{"formula": "ZrLi (100)", "sg": "P4/nmm, #129", "case": "film 6.0 angstroms in thickness", "xc": "PBE", "remark": "doubtful: it includes the strain energy of another functional's geometry", "surface energy [J/m²]": 1.1}